First-principles data

We ran BEEF-vdW on K3PtIn (#187) (compare: mixture) and found that its formation energy in BEEF-vdW is -0.206 eV per atom, its spread of the formation energy over BEEF-vdW's ensemble is 0.135 eV per atom, its spread of the energy above the mixture of its competing phases is 50 meV per atom and its share of the ensemble in which it lies below the mixture of its competing phases is 48 %.
We ran BEEF-vdW on Li3Zr3TiNi4In3Pb (#8) (compare: mixture) and found that its formation energy in BEEF-vdW is -0.324 eV per atom, its spread of the formation energy over BEEF-vdW's ensemble is 0.085 eV per atom, its spread of the energy above the mixture of its competing phases is 36 meV per atom and its share of the ensemble in which it lies below the mixture of its competing phases is 2 %.